Crystal, Space group, Functional, Result
anti-Ruddlesden-Popper Sr4P2O, "I4/mmm, no. 139", r2SCAN+rVV10, elastic shear modulus 38 GPa; modulus of elasticity 93 GPa
(10-10)-oriented Zr2TcAl3 surface, "P63/mmc, no. 194", DFT (r2SCAN), surface formation energy 1.8 J/m²
LiPtBi, "F-43m, no. 216", DFT (r2SCAN), relative energy of the PbFCl-type structure 25 meV atom⁻¹
(30-31)-oriented CaNi5 surface, "P6/mmm, no. 191", DFT (r2SCAN), surface formation energy 1.8 J/m²
chalcopyrite cadmium silicon arsenide, -, DD-r2SCANH with spin-orbit coupling, DD-r2SCANH minimum direct gap minus fundamental gap 0.00 eV
defect chalcopyrite mercury gallium telluride, "I-4, no. 82", DFT (r2SCAN), theoretical E_g 1.1 eV
(10-10)-oriented hexagonal antiperovskite Ba3SbN surface, "P63/mmc, no. 194", DFT (r2SCAN), surface formation energy 0.5 J/m²
BaIn6, "P4/nbm, no. 125", DFT (r2SCAN), crystal density 6.56 g/cm3; energy relative to competing phases 36 meV atom⁻¹; cohesion energy 2.68 eV atom⁻¹; density of states at the Fermi level 0.27 per eV per atom
Rb2ZrTe3, "P21/c, no. 14", r2SCAN+rVV10, bulk modulus B_0 16 GPa
CuCd2GaSe4, "I-42m, no. 121", DFT (r2SCAN), crystal density 5.56 g/cm3; energy relative to competing phases 22 meV atom⁻¹; cohesion energy 3.02 eV atom⁻¹
Ca4Se3Cl2, "R-3m, no. 166", r2SCAN+rVV10, E_form -2.5 eV atom⁻¹
(101)-oriented platinum manganese surface, "P4/mmm, no. 123", DFT (r2SCAN), vacuum work function 4.9 eV